the reaction Ti(CH2)Cl3* → TiCl3* + CH2* on Al-terminated γ-TiAl(110) by harmonic transition-state theory on RPBE//rev-vdW-DF2 (remark: the saddle has no imaginary mode on a rigid slab) => lg(k_fwd/s⁻¹) at 200 °C 11.1, lg(k_fwd/s⁻¹) at 300 °C 11.4, lg(k_fwd/s⁻¹) at 400 °C 11.7